Computed values

r²SCAN gives the (100) facet of Ca2 Ge2 Pb1 (P4/mbm) an E<sub>surf</sub> of 0.7 J m⁻².
r²SCAN gives the (114) facet of Ga2 Mn5 Si1 (I4/mmm) an E<sub>surf</sub> of 1.4 J m⁻².
r2SCAN+rVV10 gives the (210) facet of Ce2 Sb1 Te1 (P4/mmm) an E<sub>surf</sub> of 0.9 J m⁻².
r²SCAN predicts that the (110) facet of Cu1 In5 S4 Se4 (F-43m) has an E<sub>surf</sub> of 0.4 J m⁻².
r²SCAN predicts that the (112) facet of Cd1 Cu1 O4 V1 (Cmcm) has an E<sub>surf</sub> of 0.7 J m⁻².
r²SCAN predicts that the (110) facet of Cu3 S2 Se2 V1 (Cmm2) (remark: may be polar) has an E<sub>surf</sub> of 0.7 J m⁻².
r²SCAN predicts that the (301) facet of orthorhombic DyRhO<sub>3</sub> (remark: may be polar) has an E<sub>surf</sub> of 2.0 J m⁻².
r²SCAN gives the (331) surface of HeLu2Hf2O7 (Fd-3m) (remark: may be polar) an E<sub>surf</sub> of 1.1 J m⁻².